Simulation summary

Formula  Space group  System  Method  Result  experiment
CsCa₂NaCl₆  R3, #146  cell parameters taken from NaSr₂CsCl₆  BLYP  calculated E_gap 4.89 eV  -
Rh₂Ta  Cmcm, #63  biaxially strained by -3.6% in the (010) plane  HSE06 hybrid DFT  lowest zone-center optical phonon frequency (negative if imaginary) 94.04 cm^-1  -
SnSi3  Cm  -  r2SCAN meta-GGA  average volume per atom 23.5 Å^3/atom  -
cubic zinc selenide  -  -  BEEF-vdW  calculated E_gap 1.14 eV  band gap 2.58 eV (298 K)